| compound | space group | system | functional | remark | result | experimental value |
|---|---|---|---|---|---|---|
| 3C-SiC | F-43m | (110) surface, 6.2 Å film, hydrogen-capped | r2SCAN | - | theoretical energy gap 2.87 eV | bulk SiC (beta, F-43m): band gap = 2.4 eV |
| B2 CsBr | - | (1 1 0) face, d$_{slab}$ = 18.0 Å | WC | doubtful: it includes the strain energy of another functional's geometry | γ$_{surf}$ 0.14 J m⁻² | - |